Task: estimate the PBEsol result for La-substituted polar orthorhombic Hf0.25Zr0.75O2 with La on 12.5% of cation sites and 3.12% of the O sites vacant to compensate it (cell and ions relaxed to zero stress, single Zr21Hf7La4O62 SQS cell, single-domain state, 1 along the long axis, 3 along P measured from the fluorite phase) (remark: not checked against measurements; the polar phase is strongly distorted).
Answer: elastic constant C44 64 GPa, elastic constant C55 57 GPa and elastic constant C66 74 GPa

Q: What does LDA give for polar orthorhombic (Pca21) ZrO2 with Eu on 6.25% of the cation sites and compensating vacancies on 1.56% of the O sites (stress-free, one quasi-random Zr30Eu2O63 cell, single domain, axis 1 the long one and 3 along the polarization as counted from fluorite) (remark: not checked against measurements)?
A: The elastic constant C44 is 71 GPa, the elastic constant C55 is 75 GPa and the elastic constant C66 is 111 GPa.

Q: What does r2SCAN give for Pca2₁ HfO2 with Sc on 9.38% and V on 9.38% of the cation sites (cell and ions relaxed to zero stress, single Hf26Sc3V3O64 SQS cell, single-domain state, 1 along the long axis, 3 along P measured from the fluorite phase) (remark: not checked against measurements)?
A: The elastic constant C44 is 78 GPa, the elastic constant C55 is 44 GPa and the elastic constant C66 is 71 GPa.

Task: estimate the LDA result for Pca2₁ Hf0.5Zr0.5O2 with Al on 6.25% and P on 6.25% of the cation sites (cell and ions relaxed to zero stress, single Hf14Zr14Al2P2O64 SQS cell, single-domain state, 1 along the long axis, 3 along P measured from the fluorite phase) (remark: not checked against measurements).
Answer: elastic constant C44 78 GPa, elastic constant C55 76 GPa and elastic constant C66 92 GPa

Q: What does PBEsol give for Sc-substituted polar orthorhombic ZrO2 with Sc on 12.5% of cation sites and 3.12% of the O sites vacant to compensate it (coherently strained (001) film, 0% biaxial, disorder represented by one Zr28Sc4O62 quasirandom cell, single ferroelectric domain, 1-axis long, 3-axis parallel to the fluorite-referenced polarization) (remark: not checked against measurements)?
A: The elastic constant C44 is 60 GPa, the elastic constant C55 is 56 GPa and the elastic constant C66 is 81 GPa.

Task: estimate the HSE06 result for polar orthorhombic (Pca21) HfO2 with Ag on 6.25% of the cation sites and compensating vacancies on 4.69% of the O sites (stress-free, one quasi-random Hf30Ag2O61 cell, single domain, axis 1 the long one and 3 along the polarization as counted from fluorite) (remark: not checked against measurements).
Answer: elastic constant C44 72 GPa, elastic constant C55 62 GPa and elastic constant C66 88 GPa

Q: What does HSE06 give for Pca2₁ HfO2 with Y on 9.38% and V on 9.38% of the cation sites (cell and ions relaxed to zero stress, single Hf26Y3V3O64 SQS cell, single-domain state, 1 along the long axis, 3 along P measured from the fluorite phase) (remark: not checked against measurements; the polar phase is strongly distorted)?
A: The elastic constant C44 is 56 GPa, the elastic constant C55 is 11 GPa and the elastic constant C66 is 69 GPa.

Task: estimate the HSE06 result for Ba-substituted polar orthorhombic Hf0.75Zr0.25O2 with Ba on 6.25% of cation sites and 3.12% of the O sites vacant to compensate it (cell and ions relaxed to zero stress, single Hf23Zr7Ba2O62 SQS cell, single-domain state, 1 along the long axis, 3 along P measured from the fluorite phase) (remark: not checked against measurements).
Answer: elastic constant C44 89 GPa, elastic constant C55 72 GPa and elastic constant C66 100 GPa

Q: What does r2SCAN+rVV10 give for Mg-substituted polar orthorhombic Hf0.5Zr0.5O2 with Mg on 6.25% of cation sites and 3.12% of the O sites vacant to compensate it (coherently strained (111) film, -2% biaxial, disorder represented by one Hf15Zr15Mg2O62 quasirandom cell, single ferroelectric domain, 1-axis long, 3-axis parallel to the fluorite-referenced polarization) (remark: not checked against measurements)?
A: The elastic constant C44 is 78 GPa, the elastic constant C55 is 83 GPa and the elastic constant C66 is 101 GPa.

Q: What does r2SCAN give for polar orthorhombic HfO2 (space group 29) with a cation-site Sn fraction of 6.25% (coherently strained (001) film, 0% biaxial, disorder represented by one Hf30Sn2O64 quasirandom cell, single ferroelectric domain, 1-axis long, 3-axis parallel to the fluorite-referenced polarization) (remark: not checked against measurements)?
A: The elastic constant C44 is 96 GPa, the elastic constant C55 is 84 GPa and the elastic constant C66 is 132 GPa.

Task: estimate the r2SCAN+rVV10 result for polar orthorhombic (Pca21) Hf0.5Zr0.5O2 with Al on 6.25% of the cation sites and H on 3.12% of the anion sites (stress-free, one quasi-random Hf15Zr15Al2O62H2 cell, single domain, axis 1 the long one and 3 along the polarization as counted from fluorite) (remark: not checked against measurements).
Answer: elastic constant C44 86 GPa, elastic constant C55 76 GPa and elastic constant C66 114 GPa

Task: estimate the r2SCAN+rVV10 result for Ga-substituted polar orthorhombic ZrO2 with Ga on 12.5% of cation sites and 3.12% of the O sites vacant to compensate it (coherently strained (111) film, 0% biaxial, disorder represented by one Zr28Ga4O62 quasirandom cell, single ferroelectric domain, 1-axis long, 3-axis parallel to the fluorite-referenced polarization) (remark: not checked against measurements; the polar phase is strongly distorted).
Answer: elastic constant C44 64 GPa, elastic constant C55 51 GPa and elastic constant C66 65 GPa

Task: estimate the r2SCAN+rVV10 result for Pca2_1 HfO2:Sr with 3.12% Sr on the cation sublattice and 1.56% compensating plus 3.12% uncompensated V_O on the O sublattice (cell and ions relaxed to zero stress, single Hf31SrO61 SQS cell, single-domain state, 1 along the long axis, 3 along P measured from the fluorite phase) (remark: not checked against measurements).
Answer: elastic constant C44 91 GPa, elastic constant C55 87 GPa and elastic constant C66 123 GPa

Task: estimate the HSE06 result for Tb-substituted polar orthorhombic Hf0.5Zr0.5O2 with Tb on 18.8% of cation sites and 4.69% of the O sites vacant to compensate it (cell and ions relaxed to zero stress, single Hf13Zr13Tb6O61 SQS cell, single-domain state, 1 along the long axis, 3 along P measured from the fluorite phase) (remark: not checked against measurements; the polar phase is strongly distorted; a more distorted form of the stress-free polar phase is lower).
Answer: elastic constant C44 61 GPa, elastic constant C55 64 GPa and elastic constant C66 78 GPa

Task: estimate the r2SCAN+rVV10 result for Pca2₁ ZrO2 with La on 3.12% and V on 3.12% of the cation sites (cell and ions relaxed to zero stress, single Zr30LaVO64 SQS cell, single-domain state, 1 along the long axis, 3 along P measured from the fluorite phase) (remark: not checked against measurements).
Answer: elastic constant C44 79 GPa, elastic constant C55 71 GPa and elastic constant C66 106 GPa

Q: What does PBEsol give for Ca-substituted polar orthorhombic ZrO2 with Ca on 6.25% of cation sites and 3.12% of the O sites vacant to compensate it (coherently strained (001) film, 0% biaxial, disorder represented by one Zr30Ca2O62 quasirandom cell, single ferroelectric domain, 1-axis long, 3-axis parallel to the fluorite-referenced polarization) (remark: not checked against measurements; the polar phase is strongly distorted)?
A: The elastic constant C44 is 68 GPa, the elastic constant C55 is 60 GPa and the elastic constant C66 is 79 GPa.